Computed values

Crystal, Functional, Internal Cl-Si bond length of the adsorbate [Å], Internal Si-H bond length of the adsorbate [Å]
SiH2Cl2 adsorbed on the (111) facet of CoSi2 with Si as the terminating layer, rev-vdW-DF2, 2.06, 1.48